{"formula": "amorphous In-Ga-Zn oxide (In:Ga:Zn = 2:1:2)", "case": "Zn atom (bonded to 5 O at 1.90 to 2.23 Å), defect-free, quenched sample 6", "xc": "LAK on r2SCAN geometries", "remark": "such values missed their lab check; a learned potential made the glass", "⁶⁷Zn quadrupolar coupling constant C_Q [MHz]": 26.4}
{"formula": "atomic nickel adsorbed on a freestanding buckled honeycomb monolayer of antimony", "xc": "HSE06", "remark": "such values missed their lab check", "E(-/0) - E_VBM [eV]": 2.00, "E_CBM - E(-/0) [eV]": -0.20, "(0/-1) charge transition level relative to the vacuum level [eV]": -3.24}
{"formula": "[CuF3(H2O)3](aq)", "case": "octahedral, triplet", "xc": "ωB97M-V/SMD//B3LYP-D4 with no outer waters", "E_HOMO [eV]": -11.883, "lowest unoccupied molecular orbital (LUMO) energy (state may be diffuse) [eV]": -2.628, "solvation energy ΔE_solv in implicit solvent [kJ/mol]": -164.5, "dipole magnitude [D]": 11.04}
{"formula": "SiO2 on the polar faces of Al0.25Ga0.75N", "case": "Al atom (bonded to 4 N at 1.79 to 1.90 Å; 1.8 Å from the defect's centre; 1.5 Å into the Al0.25Ga0.75N from the interface at the N face (000-1) of Al0.25Ga0.75N) at an N dangling bond (backed by two Ga and one Al) (charge -1; 1.0 Å into the Al0.25Ga0.75N from the interface at the N face (000-1) of Al0.25Ga0.75N) in a stack", "xc": "PBEsol ΔSCF on HSE06 geometries", "remark": "atoms' shifts narrowly missed their lab check; one small model of the interface; the frozen core made Al's shifts 12% off in test molecules", "Al 2p binding energy shift referenced to the average in the interior of defect-free Al0.25Ga0.75N [eV]": -1.16, "Al 2p ΔBE (initial-state part, ref. mean BE inside Al0.25Ga0.75N without the defect) [eV]": -1.29, "core-hole relaxation part of the Al 2p chemical shift with respect to the mean line inside the defect-free Al0.25Ga0.75N [eV]": 0.13}